formula	system	theory	remark	electronic energy of the triplet state with respect to the quintet state [eV]
gaseous CrOF⁻	quintet, anion of: fluorooxochromium	ωB97M-V//ωB97X-D3(BJ)	-	0.22
gaseous VCl2⁻	quintet, anion of: vanadium dichloride	ωB97M-V//ωB97X-D3(BJ)	-	0.19
gaseous VCp	name: (cyclopentadienyl)vanadium	ωB97M-V//ωB97X-D3(BJ)	the triplet is spin-contaminated, so the true gap may differ much	0.19
gaseous Ru(OMe)2	name: dimethoxoruthenium	ωB97M-V//ωB97X-D3(BJ)	-	0.35
gaseous Ru(dmae)⁻	quintet, anion of: (2-dimethylaminoethoxo)ruthenium	PBE0-D3(BJ)//ωB97X-D3(BJ)	-	0.36
gaseous OsI3⁻	quintet, anion of: osmium triiodide	B2GP-PLYP-D3(BJ)//ωB97X-D3(BJ)	-	0.42
gaseous CoO(OH)	name: hydroxooxocobalt	ωB97M-V//ωB97X-D3(BJ)	the triplet is spin-contaminated, so the true gap may differ much	0.35
gaseous CrO(OH)⁻	quintet, anion of: hydroxooxochromium	B2GP-PLYP-D3(BJ)//ωB97X-D3(BJ)	-	0.34
gaseous RuOI⁻	quintet, anion of: iodooxoruthenium	PBE0-D3(BJ)//ωB97X-D3(BJ)	-	0.44
gaseous OsCl3⁻	quintet, anion of: osmium trichloride	B2GP-PLYP-D3(BJ)//ωB97X-D3(BJ)	-	0.37
gaseous RuF2Cl⁺	quintet, cation of: chlorodifluororuthenium	ωB97M-V//ωB97X-D3(BJ)	a ground state's spin is unsure	0.03
gaseous ReBr3	name: rhenium tribromide	B2GP-PLYP-D3(BJ)//ωB97X-D3(BJ)	-	0.24